Formula, Space group, System, Theory, Result
Ag2CdGeTeSe3, Cm, N on Te's site, HSE, (0/-) defect level above the top of the valence band 0.03 eV; (0/-) defect level below the bottom of the conduction band 0.66 eV
(100)-oriented C15 Co2Ta surface, -, a half-occupied layer of Ta termination above 2 Co, r²SCAN, surface energy γ 3.01 J m⁻²
VAlO4, I-4, N substitutional on O, HSE, (+/0) defect level above the top of the valence band 1.30 eV; (+/0) defect level below the bottom of the conduction band 3.71 eV; (0/-) defect level above the top of the valence band 2.92 eV; (0/-) defect level below the bottom of the conduction band 2.10 eV
Ir5TiMg2B2, P4/mbm, "neutral B-site vacancy, in the boron-rich limit", r²SCAN, formation enthalpy 1.77 eV